Simulation summary

Within r2SCAN, Mo_i in amorphous ZrO2 (charge state +4, ground-state site in each structural model, averaged over models) (remark: this method missed its lab check; a learned potential made the glass) is found to have a nearest-neighbor distance of Mo of 1.94 Å.